Q: What does EV93 give for HgZn7S6Te2 (P3m1) (+3% biaxial strain parallel to (0001), zero out-of-plane strain)?
A: The calculated smallest direct gap is 0.581 eV.

Q: What does AM05 give for Sc2HgIn (Fm-3m)?
A: The average DOS within approximately ±0.2 eV of the Fermi level is 0.993 states/eV per atom and the average Fermi velocity is 2.347 10⁵ m/s.